Computed values

## Cr7Ge (space group P4/mmm, tetragonal), intermediate pair
r²SCAN+SOC results
remark: doubtful: it includes the strain energy of another functional's geometry
E(pair) − E(isolated defects): -2.680 eV

## CuCeOTe (space group P4/nmm, tetragonal)
PBEsol results
largest local magnetic moment (spin contribution): 0.897 μB

## RhAs2 (001) (space group P21/c, monoclinic), 5.6 Å slab
MACE-MPA-0 (machine-learned potential) results
surface energy per unit area: 0.89 J/m2

## GaInScN3 (space group Cm, monoclinic), point defect Ti_Sc (site 1 of 2), substitution level 1/6
LDA results
calculated widest band gap in the vicinity of the Fermi level: 1.467 eV
calculated occupied-unoccupied gap: 0.000 eV

## Sn2Cu (001) (space group Pnma, orthorhombic), 17.6 Å slab
HSE06 results
electron work function: 4.48 eV

## Zr4N3O (space group Cmmm, orthorhombic)
PBEsol results
compression modulus: 248 GPa

## Al2Ge2O7 (space group C2/c), (001) surface, 13.7 Å film
PBEsol results
E_vac − E_VBM: 7.93 eV

## Al2CuNiIr2Ti2 (space group P-4m2, tetragonal)
r2SCAN results
density of electronic states g(E) within roughly 0.4 eV on either side of the Fermi level: 0.668 states/eV per atom

## VMo3S3Te5 (space group P1, triclinic), point defect W_Mo (site 1 of 3), substitution level 1/6
r²SCAN+rVV10 results
substitutional energy: 0.46 eV

## Sn5In3Pt4Rh2 (space group Pm, monoclinic)
HSE06 results
enthalpy of formation: -0.58 eV per atom

## VHf4C5 (space group R-3m, rhombohedral), point defect Va_Hf^{0} (site 1 of 2), 30-atom supercell
r2SCAN results
density of electronic states g(E) within roughly 0.4 eV on either side of the Fermi level: 0.393 states/eV per atom

## Pb3CoGd (space group Fmm2, orthorhombic)
PBEsol results
cell length a: 6.834 Å
unit cell dimension b: 6.838 Å
lattice parameter c: 10.69 Å
mass per unit volume: 11.14 g cm⁻³
mean nearest-neighbour (NN) spacing: 2.629 Å
average nearest-neighbor distance for lead atoms: 2.504 Å

## Ga4BP5 (space group R3m, rhombohedral)
PET-OMat-S (machine-learned potential) results
average volume per atom: 19.0 Å3/atom

## Pt2TaS2Se4 (space group Cm, monoclinic), two-dimensional crystal, number of layers: 2
r²SCAN+rVV10 results
density of electronic states g(E) within roughly 0.2 eV on either side of the Fermi level: 0.430 states/eV per atom

## Pd2ScLa (space group P4/mmm, tetragonal)
r2SCAN results
enthalpy of formation: -0.82 eV per atom

## Ag8Al (space group I4/mmm), (100) surface, 17.1 Å film
HSE06 results
electron work function: 4.04 eV

## Ni2Nb (space group P63/mmc, hexagonal)
optB88-vdW results
density of electronic states g(E) within roughly 0.4 eV on either side of the Fermi level: 1.363 states/eV per atom

## GaPd2CaGe (space group P4/nmm, tetragonal)
r2SCAN results
average volume per atom: 18.7 Å3/atom

## AlFe5Ti4 (110) (space group P4/mmm, tetragonal), 8.2 Å slab
r2SCAN results
remark: doubtful
net magnetic moment μ: 0.54 μB per atom

## Sn4S6SeTe (space group Cm, monoclinic), point defect Va_S^{0} (site 4 of 4), 24-site supercell, all Δμ = 0 relative to the elemental phases
PET-OMAD-S+D3(BJ) (machine-learned potential) results
defect formation enthalpy ΔH_f: 1.92 eV

## D022 Al3V (space group I4/mmm, tetragonal), point defect Ta_Al (site 2 of 2), substitution level 1/27
LAK results
remark: doubtful: it includes the strain energy of another functional's geometry
substitutional energy: 1.58 eV

## Li4Cs2AsSb (space group Pmm2, orthorhombic), point defect Pb_Li (next to 1 As, 3 Li and 2 Sb), substitution level 1/16
r²SCAN+rVV10 results
remark: doubtful
total spin moment m_s of the cell: 0.500 μB
largest local magnetic moment (spin contribution): 0.084 μB

## MgSr2S3 (space group P-3m1, trigonal), point defect Va_Sr^{0}, 24-atom supercell
r2SCAN results
remark: doubtful: the moment doesn't fit the electron count, so bands are partly filled on this k-mesh
total spin moment m_s of the cell: 1.889 μB
largest local magnetic moment (spin contribution): 0.236 μB

## In2PdPtTi2 (space group P-6m2, hexagonal), point defect Ga_In (next to 3 Pd, 2 Pt and 6 Ti), substitution level 1/12
HSE06 results
density of electronic states g(E) within roughly 0.4 eV on either side of the Fermi level: 0.484 states/eV per atom